Calculations on GaNiHf (P-62m) (cell and coordinates from the r²SCAN meta-GGA) with r2SCAN + Boltzmann transport with a constant mean free path (remark: not checked against measurements) yield a Δρ⊥/ρ0 (orbital, averaged over three axes, Bλ = 100 T·nm) of 0.92 %, a Δρ⊥/ρ0 (orbital, averaged over three axes, Bλ = 1000 T·nm) of 44 %, an orbital Δρ/ρ (B ∥ I, three-axis average, Bℓ = 100 T nm) of 0.46 % and an orbital Δρ/ρ (B ∥ I, three-axis average, Bℓ = 1000 T nm) of 22 %.

Calculations on a theta-Al2O3 (100) slab model (space group C2/m, 6 cation layers, no substrate) (1 NH3 adsorbed per side per 33 Å², (2×1) surface unit cell, indices of the 11.8 × 2.9 × 5.6 Å bulk cell) with r2SCAN+rVV10 (remark: not checked against measurements; sensitive to the arrangement of H; the k-mesh can miss a band edge) yield an electron affinity (EA) based on the bulk conduction band edge, averaged over the top and bottom surfaces of -1.20 eV.

With r2SCAN + one-dimensional multiphonon theory with HSE06 coupling, we obtain for an interstitial Co atom (Co_i) in 4H-silicon carbide (net magnetization 1 μB (q = 0), 0 μB (q = -1)) (remark: one charge is never the lowest (negative U); other routes probably dominate; such values missed their lab check badly, and real capture can be far faster) an electron capture cross-section σn at room temperature via direct multiphonon emission, defect charge q = 0 before capture of 1.6e-19 cm².

With ωB97X-D3(BJ), we obtain for the transition state of the gas-phase reaction Si(CH3)3(N(CH3)2) + Si(OH)(OSiH3)3 → Si(CH3)3(OSi(OSiH3)3) + HN(CH3)2 (singlet path; second reactant: a molecular model of a lone silanol; surface modeled: silica) a r_Si–N (breaking bond) of 1.90 angstrom, a Mayer bond order (MBO) of the Si–N bond being broken of 0.75, a r_H–O (breaking bond) of 1.70 angstrom, a Mayer bond order (MBO) of the H–O bond being broken of 0.11, a forming Si–O bond length of 2.33 angstrom and a Mayer's bond order for the nascent silicon-oxygen bond of 0.28.

With HSE, we obtain for Ni on Si's site in zinc-blende GeSi (F-43m) (remark: a further charge may be stable; a charge may not be stable; this method missed its lab check) a lowest stable charge state of -2 e.

With RPBE on rescaled rev-vdW-DF2 geometries, we obtain for B in place of one Si atom 2.6 Å below the Si-terminated MnP-type RhSi(011) surface (axes b < a < c) (remark: the same calculation in rev-vdW-DF2 missed its lab check on pure metals) a ΔE for host + BH3(g) → host with B in place of one Si + 3/2 H2(g) + Si(s) of 0.99 eV and a ΔE_seg (this site minus the equivalent site at 4.2 Å depth) of -0.07 eV.

With GGA-PBEsol, we obtain for rhodium (Fm-3m) (shear plane (111), shear direction [11-2], remaining stresses zero) (remark: not checked against measurements) a shear strain (engineering) at peak stress of 15.6 %.

With one-shot HSE06 on r2SCAN+rVV10 orbitals and geometries, we obtain for a Pca2_1 ZrO2 (111) slab in vacuum (5 cation layers) (polar c direction, ε∥ = +1.5% (biaxial), each 47 Å² cell carrying 1 extra OH⁻ on its positive surface and 1 extra H⁺ on its negative surface) (remark: not checked against measurements) a surface formation energy (mean of both faces, relative to the equally strained crystal and free H2O at 0 K) of 1.00 J m⁻², an energy relative to the bulk monoclinic (P21/c) phase without strain and free H2O at 0 K of 374.2 meV per cation, a parent-crystal energy at the film's strain, referenced to the bulk monoclinic P21/c phase at zero strain of 80.0 meV per cation and a reaction energy ΔE per +/− charge pair deposited on the surfaces of the adsorbate-free slab, with H2O as reactant (negative if downhill) of -1.646 eV.

With ωB97M-V/SMD//B3LYP-D4, we obtain for the oxidation of the Si–H bond in the silicon cluster model SiH(SiH3)2–H by aqueous H2O2 (microsolvated by 3 additional H2O, c(etchant) = 1 mol/L, oxidation in multiple steps) (remark: this method missed its lab check; in ωB97M-V/SMD it lies below a neighboring minimum, so is no barrier from that side) a relative Gibbs free energy of TS1 (Si-O bond forming and 2 H transfers, 25 °C, separated reactants set to zero) of 108.8 kJ mol⁻¹.

Calculations on the 12 O atoms (those within 4 Å of the defect) at an O vacancy (charge 0; the missing O was bonded to 1 In, 1 Ga and 2 Zn; nearest metals Zn at 1.7 Å, Ga at 1.8 Å, Zn at 2.3 Å, In at 2.4 Å and Zn at 2.9 Å) in amorphous InGaZnO4 (cooled at 3 K/ps) with r²SCAN (remark: not checked against measurements; a learned potential made the glass) yield a mean initial-state O 1s core-level shift (CLS) in binding energy vs. the same atoms without the defect of 0.11 eV.

With HSE06 (partly with r2SCAN force constants) + T-matrix and Boltzmann transport, we obtain for substitutional Ni (Ni_C) in carbon (Fd-3m) (q = +1, S = 1/2, n_def = 1 × 10²⁰ cm⁻³, no scattering by free electrons or holes) (remark: the same calculation in r2SCAN missed its lab check on dopants that give free carriers; leaves out scattering by the defect's spin or reorientation; rough, as its spin state depends on the k-points; rough, as a distortion around the defect is nearly unstable) a phonon heat conductivity at a temperature of 200 K of 246 W/mK, a phonon heat conductivity at a temperature of 400 K of 363 W/mK and a phonon heat conductivity at a temperature of 600 K of 369 W/mK.

Calculations on an adlayer of NH2 on the Si-terminated (110) surface of Mo3Si (cell cross-section 1.35 nm^2) with RPBE//rev-vdW-DF2 (remark: not checked against measurements; the surface itself rearranges; at best metastable in rev-vdW-DF2) yield an average formation energy per adsorbate at a coverage of 15.5 nm⁻², relative to gas-phase NH3 and H2 of 0.54 eV.

Calculations on one He atom in Si2N2O in the amorphous state (site of lowest insertion energy in one supercell, nearest atom of the unperturbed glass 2.76 Å from its center, tightest contact He–N 2.78 Å) with rev-vdW-DF2 on r2SCAN+rVV10 geometries (remark: not checked against measurements; a learned potential made the glass) yield an E_sol (vs. free gas, < 0 if bound) of 0.01 eV.

Calculations on NaTl-type CdLi (Fd-3m) (cell and coordinates from the r²SCAN meta-GGA) with PBEsol + Boltzmann transport with a constant mean free path (remark: the same calculation in r2SCAN missed its lab check) yield an ordinary RH (295 K, B → 0) of 0.655 ×10⁻¹⁰ m³/C.

Calculations on a-In-Zn-O (In:Zn = 1:5) containing an F_i defect (at a site where it rests at charge -1 as a fluoride ion, with F bonded to Zn at 2.03 Å, Zn at 2.13 Å, Zn at 2.46 Å, Zn at 2.47 Å, In at 2.63 Å, Fermi level at the conduction band minimum, against ½F2) with r²SCAN (remark: a learned potential made the glass; not checked against measurements; one site in one model; includes a lasting rearrangement of the glass) yield an E_form, charge state -1 of -2.65 eV.

With LAK on r2SCAN geometries, we obtain for an In atom (bonded to 5 O; to 6 O without the defect; 2.38 Å from the defect) at an O vacancy holding one H (charge +1; as H on metal; the missing O was bonded to 3 In and 1 Ga; nearest metals Ga at 1.8 Å, In at 2.3 Å, In at 2.4 Å, In at 2.8 Å and In at 3.7 Å) in a-InGaO (In:Ga = 3:1) (remark: such values missed their lab check, which had only other elements; a learned potential made the glass) a ¹¹⁵In nuclear quadrupole coupling constant (C_Q) of 192 MHz.